ReTc<sub>3</sub> [Pm-3m, #221] was studied in DFT (PBEsol), where its Allen–Dynes log-average phonon frequency (SOC included) equals 17.4 meV, its London penetration depth λ<sub>L</sub> in the clean limit, including SOC equals 30 nm, its ξ<sub>0</sub> (clean limit, with SOC) equals 27 nm, its superconducting gap variation over the Fermi surface with SOC equals 45 % and its λ<sub>ep</sub>⟨(ħω)²⟩ including spin–orbit effects equals 388 meV².